An inhibitor layer of HCOOH (bound by HCOOH + OH* → CHO2* + H2O) on amorphous SiO2 with 4.1 OH/nm² (1.45 nm² surface unit cell, packing density 0.7 molecules/nm²) was studied in r2SCAN+rVV10 (remark: one patch of a glass that a learned potential made; the slab has a lower form), where its highest occupied Kohn-Sham eigenvalue of the slab, measured from the vacuum level equals -8.24 eV and its LUMO energy of the slab relative to the vacuum level equals -2.32 eV.
Within PBEsol + Landauer transport, the C-decorated (0001) Σ7 twist GB in HCP Ru (at interstitial sites, 0.75 atoms nm⁻² of solute) (remark: the same calculation in r2SCAN missed its lab check on pure metals' clean boundaries; the solute changed the boundary's structure; may not be converged) is found to have a change in specific resistance relative to the clean grain boundary of -0.022 fΩ m², a resistance-area product of 0.603 fΩ m², a R̄ of 50.3 % and an areal Landauer conductance of 0.8336 ×10¹⁵ S/m².
Within r2SCAN, an O atom (bonded to 2 In, 1 Ga and 1 Zn; 3.19 Å from the defect) at an O vacancy (charge 0; the missing O was bonded to 2 Ga and 1 Zn; nearest metals Ga at 1.3 Å, Zn at 1.9 Å, Ga at 2.5 Å, Ga at 3.1 Å and Zn at 3.4 Å) in InGaZnO4 in the amorphous phase (remark: not checked against measurements; a learned potential made the glass; with the core hole its sign may differ) is found to have an initial-state O 1s core-level binding energy shift relative to the O average in the defect-free film of 0.10 eV and an initial-state O 1s core-level shift (CLS) from the same atom's binding energy in the pristine structure of -0.27 eV.
Within harmonic transition-state theory on RPBE//rev-vdW-DF2, the reaction SiH3SiH2* → SiH3* + SiH2* on Si-terminated hexagonal MoSi2(10-11) (remark: further bonds break past the saddle) is found to have a log10 of the reverse rate constant in s⁻¹ at 300 °C, per site at unit coverages of 7.0.
a free-standing (112) slab of tetragonal (P42/nmc) HfO2 with 8 cation layers (clean slab, indexed to a 3.6 × 3.6 × 5.2 Å bulk cell) was studied in r2SCAN+rVV10 (remark: not checked against measurements; it may have no barrier to the lower form; only metastable), where its interlayer separation Δz between cation planes 1 and 2 (plane 1 on the higher-vacuum-level side) equals 1.370 Å, its interlayer separation Δz between cation planes 2 and 3 (plane 1 on the higher-vacuum-level side) equals 2.070 Å, its interlayer separation Δz between cation planes 3 and 4 (plane 1 on the higher-vacuum-level side) equals 1.675 Å, its interlayer separation Δz between cation planes 4 and 5 (plane 1 on the higher-vacuum-level side) equals 1.882 Å, its interlayer separation Δz between cation planes 5 and 6 (plane 1 on the higher-vacuum-level side) equals 1.673 Å and its interlayer separation Δz between cation planes 6 and 7 (plane 1 on the higher-vacuum-level side) equals 2.076 Å.
Within r2SCAN molecular dynamics, one impact of a neutral 50 eV Ar atom on Br/Si(100)-(2×1) (two Br per dimer, one on each atom) (incident along the normal, on a line that passes 0.53 Å from Si 2.5 Å below the top and 1.39 Å from Si 3.8 Å below the top, slab at 0 K, at the moment of the greatest force on the projectile) (remark: one trajectory, not a mean) is found to have a force acting on the projectile of 70.4 eV/Å, a distance between the projectile and the nearest Si atom of 1.38 Å and a projectile KE of 16.21 eV.